Na3Mn2Br8 (C2/m) was studied in r2SCAN+U+rVV10, where its formation energy equals -1.33 eV per atom. Ca2MoN3 (P-1) was studied in r2SCAN meta-GGA, where its formation energy equals -1.10 eV per atom. Within r2SCAN+rVV10, cubic Cs4Pa3US12 (Im-3m, no. 229) is found to have a formation energy of -1.80 eV per atom. Within r2SCAN meta-GGA, tetragonal Ru4AgGa5 (P4/mmm, no. 123) is found to have a formation energy of -0.26 eV per atom. Within r2SCAN meta-GGA, monoclinic Li3Y2ScSe6 (C2/m, no. 12) is found to have a formation energy of -1.91 eV per atom. orthorhombic Ni8AlGe2 (Immm, no. 71) was studied in r2SCAN meta-GGA, where its formation energy equals -0.27 eV per atom. Ta2WTe2Se4 (P3m1) was studied in r2SCAN+rVV10, where its formation energy equals -0.64 eV per atom. Zr3CSbN (P-3m1) was studied in r2SCAN meta-GGA, where its formation energy equals -1.18 eV per atom. hexagonal LaNiSi (P-6m2, no. 187) was studied in r2SCAN meta-GGA, where its formation energy equals -0.72 eV per atom. Within r2SCAN meta-GGA, orthorhombic CaY5Mg6 (Immm, no. 71) is found to have a formation energy of -0.10 eV per atom. cubic Na2Sr6Rh (Fm-3m, no. 225) was studied in r2SCAN meta-GGA, where its formation energy equals -0.11 eV per atom. Within r2SCAN+rVV10, trigonal ordered BiSeI0.5Br0.5 (P3m1, no. 156) is found to have a formation energy of -0.55 eV per atom.